When monoclinic Sn4S6TeSe [Cm, No. 8] is calculated with PET-OMAD-S (machine-learned potential), the transverse speed of sound in a polycrystal is 2.220 km/s and the elastic Debye temperature is 252.7 K. When HfWZr4Ti2N8 [I4/mmm] is calculated with PET-OMat-S (machine-learned potential), the transverse speed of sound in a polycrystal is 3.914 km/s and the elastic Debye temperature is 579.5 K.